Simulation summary

Calculations on YZnSi (P6_3/mmc, #194) with r2SCAN meta-GGA yield an Y 4d electron count per atom (filled states) of 2.3, an occupied Y 4d band centre relative to EF of -2.22 eV, a Zn 3d electron count per atom (filled states) of 9.9, an occupied Zn 3d band centre relative to EF of -7.78 eV, a Si 3p electron count per atom (filled states) of 3.6 and an occupied Si 3p band centre relative to EF of -2.82 eV.

Calculations on BaCaLa2Ir (P4/mmm, #123) with r2SCAN meta-GGA yield a calculated band gap of 0.00 eV.